| crystal | system | method | nearest-neighbour distance d$_{NN}$ of W (neighbour: O), charge +4 [Å] | magnitude of the W displacement from its lattice site for defect charge +4 [Å] | nearest-neighbour distance d$_{NN}$ of W (neighbour: O), charge +3 [Å] | magnitude of the W displacement from its lattice site for defect charge +3 [Å] | nearest-neighbour distance d$_{NN}$ of W (neighbour: O), charge +2 [Å] | magnitude of the W displacement from its lattice site for defect charge +2 [Å] |
|---|---|---|---|---|---|---|---|---|
| ferroelectric SrBi$_{2}$Ta$_{2}$O$_{9}$ | tungsten on the strontium site (W$_{Sr}$) | DD-RSH-CAM | 1.71 | 0.73 | 1.72 | 0.67 | 1.99 | 0.96 |